Calculations on the Cl_O-F_O complex in baddeleyite (ZrO2) (in its lowest form at each charge) with DD-r2SCAN (remark: not checked against measurements) yield a (+1/0) CTL above the VBM of 5.44 eV, a dε(+1/0)/dP, referenced to the VBM of 10 meV/GPa and a d[EC − ε(+1/0)]/dP of -8 meV/GPa.

With r2SCAN with HSE06 band edges, we obtain for C_i in Al7BN8 (Cm, no. 8) (an ordered alloy) (remark: a lower state may be missing; the host's gap may be too narrow) a (+2/0) CTL above the VBM of 2.60 eV, a (+2/0) CTL below the CBM of 2.48 eV, a (0/-1) CTL above the VBM of 3.54 eV, a (0/-1) CTL below the CBM of 1.54 eV, a (-1/-2) CTL above the VBM of 3.90 eV and a (-1/-2) CTL below the CBM of 1.18 eV.

With r²SCAN, we obtain for Si on N's site in wurtzite AlN (P63mc) (net spin 2 μB at charge +1 and 1 μB at charge 0) (remark: this method missed its lab check) a (+1/0) CTL above the VBM of 1.74 eV and a (+1/0) CTL below the CBM of 3.16 eV. When AlN (P63mc) is measured, the defect level below the conduction band is 250 meV (for Si, donor) and the defect level below the conduction band is 0.32 eV (for Si, donor, activation energy, Hall effect).

Calculations on a single interstitial Zn atom in a-ZrO2 (mean over cells' lowest sites) with r2SCAN+rVV10 on r2SCAN geometries (remark: not checked against measurements; a learned potential made the glass; charge or spin leaves the guest in some cells; a charge between them is left out, as it didn't stay on the guest) yield a (+2/0) CTL above the VBM of 3.36 eV.